DFT results

According to r²SCAN+rVV10, a Cl atom (in Cl3Ti; bonded to Ti, and to 2 Y of the surface; one of 2 alike) of the adsorbed product of the step O-H* + TiCl4 → O-TiCl3* + HCl on hydroxylated bixbyite Y₂O₃(111) surface with 3.1 bridging OH groups per nm² (0.52 nm⁻² coverage) (remark: the product may have lower forms) has a bond length Cl-Ti of 2.44 Å, a shortest bond length Cl-Y (to the surface) of 2.98 Å, a longest bond length Cl-Y (to the surface) of 3.11 Å and a height above the adsorbate-free surface's top heavy atom of 0.8 Å. At the DFT-HSE06 level, near-interface O vacancy in GeO₂/Ge(111) (site in the amorphous GeO₂ film, 2.3 Å off interface 1, CN = 2 (Ge)) (remark: one site in one model; one charge is only metastable; this method missed its lab check; includes rebonding) shows a vertical level above valence band of Ge (charge +2 to +1) of -0.03 eV, a relaxation energy after the vertical transition (charge +2 to +1) of 0.44 eV and a mass-weighted displacement ΔQ between the charge states (+2/+1) of 5.5 amu^½ Å. At the r²SCAN+rVV10 level, the etch step (*O)SiF3 + HCl(g) → *OH + SiClF3(g) (HCl breaking the last Si-O back bond; once the site has reacted with 2 HF) on α-cristobalite SiO₂(101) with 4.9 NH₂ per nm² (cell area 1.63 nm²) (remark: not checked against measurements; the surface is metastable, as it has a lower form) shows a reaction energy (from the separated reactants to the separated products) of 0.71 eV, a reaction energy (from the separated reactants to the separated products, at the best site found) of 0.49 eV and a reaction energy (from the separated reactants to the adsorbed products, before desorption) of 0.23 eV. At the DFT-r2SCAN level, P-for-Mo substitution at the commensurate tetragonal MoSi₂(110)/β-Si₃N₄(0001) interface (Γ = 1/0.53 atoms/nm², 3:1 interface supercell, twisted by 29.9°, Si₃N₄ lattice strained 3.1% and 2.8%) (remark: not checked against measurements; an idealized interface, with no sites tried inside the Si3N4; the fracture surfaces are metastable) shows a free-surface segregation energy from a substitutional site in bulk MoSi2 (negative if bound) (solute on the MoSi2 fracture surface) of -4.61 eV. At the DD-r²SCAN level, the N_{C}–Be_{C} complex in diamond (C) (ground-state configuration in each charge state) shows a transition level above valence band (+1/0) of 0.30 eV, a pressure coefficient of the transition level's height above the valence band (+1/0) of -2 meV/GPa and a pressure coefficient of the transition level's depth below the conduction band (+1/0) of 7 meV/GPa. At the harmonic transition-state theory on r²SCAN+rVV10//rev-vdW-DF2 level, dissociation of adsorbed AlI₃ into AlI₂* and I* on Al-terminated Al₃Ti(110) bearing 3.6 N(CH₃)₂ per nm² (supercell area of 1.4 nm²) (remark: the same calculation in rev-vdW-DF2 missed its lab check on clean surfaces' barriers; the layer rearranges into a higher form than its reference, and a lower one may exist; the barrier may be too high, as the path starts above the reactants' lowest state; the saddle has no imaginary mode on a rigid slab; may be too fast, as any rise to the separated fragments isn't counted) shows a log10 of the forward rate constant in s⁻¹ (200 °C) of -0.5, a log10 of the forward rate constant in s⁻¹ (300 °C) of 1.7 and a log10 of the forward rate constant in s⁻¹ (400 °C) of 3.2. At the TASK on r²SCAN geometries level, AlP (space group F-43m) doped with 7.6×10²⁰ cm⁻³ S occupying 3.12% of the P sublattice (without spin-orbit coupling, periodic arrangement of neutral dopant atoms, undoped bulk r2SCAN cell dimensions) (remark: the same calculation in HSE06 missed its lab check) shows a computed change in the band gap on doping (between the host-like band edges) of -0.014 eV. At the r²SCAN with HSE06 band edges level, the K_{Mg} defect in ordered Mg₀.₂₅Zn₀.₇₅Se (space group P-43m, cubic) (ordered alloy, under the most favorable growth conditions for the defect, Δμ_K = -2.18 eV and Δμ_Mg = -2.81 eV relative to the elemental phases) (remark: not converged with the cell's size; not checked against measurements) shows a formation energy with Fermi level at valence band top (charge +1) of 1.99 eV, a formation energy with Fermi level at valence band top (charge -1) of 3.20 eV and a formation energy with Fermi level in mid gap of 1.88 eV. At the LAK on r²SCAN geometries level, an O atom (bonded to 1 Ga and 3 Zn; to 1 Ga and 2 Zn without the defect; 3.69 Å from the defect) at an O vacancy (charge +2; the missing O was bonded to 1 Ga and 2 Zn; nearest metals Zn at 2.1 Å, Zn at 2.1 Å, Ga at 2.5 Å, Zn at 2.9 Å and Zn at 3.3 Å) in amorphous Ga-Zn mixed oxide with a molar Ga-to-Zn ratio of 1:2 (remark: such values missed their lab check; a learned potential made the glass; includes a lasting rearrangement of the glass) shows a quadrupole coupling C_Q of ¹⁷O of -2.92 MHz. At the ωB97M-V/SMD//B3LYP-D4 level, the third intermediate in the aqueous cleavage of the B-O bond of B(OH)2-OSi(OH)3 (a cluster model of borosilicate glass) by water (6 further explicit waters, in pure water, associative path; at this point: adduct) shows a B-O Wiberg bond order (bond to the leaving group) of 0.47, an intrinsic atomic orbital charge on the central B of 0.90 e and an intrinsic atomic orbital charge on the leaving O of -0.79 e. According to DD-RSH-CAM, Pt on Li's site in ferroelectric LiTaO3 (space group R3c) (remark: a charge may not be stable) has an emission width at 300 K (hole capture at charge +2) of 0.87 eV. According to harmonic transition-state theory on optB88-vdW//rev-vdW-DF2, the transfer of one hydrogen atom from HCHO* to the surface, leaving HCO*, on Ir(111) initially covered with 1.9 EtCp groups/nm² (supercell area of 1.61 nm²) (remark: the same calculation in rev-vdW-DF2 missed its lab check on clean surfaces' barriers; the saddle is mainly another motion than the bond's breaking) has a log10 of the forward rate constant in s⁻¹ (200 °C) of 11.9, a log10 of the forward rate constant in s⁻¹ (300 °C) of 12.1, a log10 of the forward rate constant in s⁻¹ (400 °C) of 12.2 and a log10 of the backward rate constant in s⁻¹ (300 °C, per site at unit coverages) of 6.6.